First-principles data

At the r2SCAN level, the (0001) facet of O1 Sc3 in P6_3/mcm (outermost layer half a layer of O, subsurface 3 Sc) shows a mean in-plane tensile surface stress of 0.1 N/m.
At the r2SCAN level, the (100) facet of Gd1 Ir2 in Fd-3m (outermost layer half a layer of Ir, subsurface Gd) shows a mean in-plane tensile surface stress of 2.4 N/m.
At the r2SCAN level, the (10-11) facet of Ba1 Ge3 in P6_3/mmc (outermost layer 2 Ge, subsurface Ba) shows a mean in-plane tensile surface stress of 0.7 N/m.
According to r²SCAN+rVV10, the (011) facet of C28H26Mn2N4O10 in P-1 (outermost layer H (out of CH), subsurface 2 H (out of C3H3O), 2 H, half a layer of C, C3HO (out of C3H3O), H, C (out of CH) and CHNO) has a mean in-plane tensile surface stress of 0.2 N/m.
At the r2SCAN level, the (010) surface of Ba2Ca3Mg2 in Cmmm (ending in Ba over Mg) shows a mean in-plane tensile surface stress of 0.0 N/m.
At the r2SCAN level, the (100) facet of Au2 In1 Pd1 in P4/mmm (outermost layer half a layer of AuIn, subsurface AuPd) shows a mean in-plane tensile surface stress of 1.7 N/m.
At the r2SCAN level, the (10-1) facet of Bi1 Ca1 Cu1 S3 in P2_1/m (outermost layer Ca, subsurface S) shows a mean in-plane tensile surface stress of -0.8 N/m.
At the r2SCAN level, the (10-10) facet of Ge9 Pd25 in P-3 (outermost layer Pd, subsurface Pd and Pd4Ge3) shows a mean in-plane tensile surface stress of 2.1 N/m.